Mg₆PtAg in I4/mmm by r2SCAN+rVV10 (remark: doubtful: it includes the strain energy of another functional's geometry) -> E_form -0.30 eV atom⁻¹
CsBeP in P6₃/mmc by DFT-r2SCAN (remark: without LO-TO splitting) -> highest phonon wavenumber at q = 0 (without LO–TO splitting) 568 1/cm
Ti₃VCN₃ in P4mm by PET-MAD-S 1.6 (machine-learned potential) -> wavenumber of the lowest-lying optical phonon at the Brillouin zone centre (negative if imaginary) 138.9 1/cm
zinc telluride in P6₄22, [0001]–[11̄00] shear strain: +4.5% by DFT-HSE06 -> average nearest-neighbor distance 2.670 Å, minimum distance from Zn to its nearest neighbors 2.662 Å, longest Zn–neighbour distance in the first coordination sphere 2.736 Å
V₃Re in P4/mmm by DFT-HSE06 -> E_form -0.34 eV atom⁻¹
rock-salt CaTe in Fm-3m by DFT-PBEsol -> Voigt-Reuss-Hill Poisson ratio ν_VRH 0.240, longitudinal sound speed in the polycrystalline material 4.092 km/s, transverse elastic wave velocity in the polycrystal 2.394 km/s, ΘD (elastic) 251.2 K
Ta3Mo2WB6 in C2 by PET-OMat-S (machine-learned potential) -> transverse elastic wave velocity in the polycrystal 3.893 km/s, ΘD (elastic) 579.5 K
Ti₂GeO in R3̄m by DFT-HSE06 -> calculated band gap Eg 0.00 eV